{"compound": "the gas-phase reaction ZrCl3(OiPr) → ZrHCl3 + Me2CO", "method": "transition-state theory on CCSD(T)//PBE0-D3(BJ)", "remark": "not checked against measurements; the saddle lies below the separated products; a structure keeps a stray imaginary mode", "log10 of the high-pressure rate constant in s⁻¹ (400 °C)": -2.0}
{"compound": "the gas-phase reaction IrHF2 → IrF + HF", "method": "transition-state theory on CCSD(T)//PBE0-D3(BJ)", "remark": "not checked against measurements; the saddle lies below the separated products; spin-orbit coupling is treated only roughly; the program warned about an electronic state", "log10 of the high-pressure rate constant in s⁻¹ (200 °C)": -5.9, "log10 of the high-pressure rate constant in s⁻¹ (300 °C)": -2.0, "log10 of the high-pressure rate constant in s⁻¹ (400 °C)": 0.7}